First-principles data

crystal  case  method  remark  C_Q (e²qQ/h) of ¹⁷O [MHz]
melt-quenched amorphous InGaZnO4 (quench rate 270 K/ps)  O atom (bonded to 4 In at 2.18 to 2.27 Å), pristine structure from quench run 3  HSE06 on r2SCAN geometries  such values missed their lab check; a learned potential made the glass  -3.68